{"formula": "gallium arsenide", "sg": "F-43m", "case": "F interstitial at the Ga-core Lomer dislocation, Burgers vector 1/2⟨110⟩, line along ⟨110⟩, glide plane (001), core structure: 5/7 ring, one defect per 16.0 Å of line", "xc": "r2SCAN", "remark": "the crystal between the cell's cores is strongly sheared", "dNN(F) at the dislocation core, q = +1 [Å]": 1.92, "Löwdin charge on F at the dislocation core in charge state +1 [e]": -0.44, "core-centre distance of the minimum-energy site, charge +1 [Å]": 0.9, "excess Voronoi volume, in the undecorated dislocation core, of the lowest-energy site for defect charge +1 [%]": -0.5}